Calculations on BaPt2Si (P63/mmc) with DFT (PBEsol) yield a formation energy of -0.8 eV/atom. With mBJ, we obtain for BeSc2SiN4 (I-42m) (on the lattice of BeAl2SiN4) a mean electron effective mass of 0.53 m_e. With EAM (force field), we obtain for hexagonal CoPdNi$_{6}$ (P$\bar{6}$m2, #187) a volume of 12 Å³/atom. Calculations on cubic Pt$_{3}$ZrO (Pm$\bar{3}$m, #221) with MACE-MPA-0 (machine-learned potential) yield a formation energy of -0.2 eV/atom.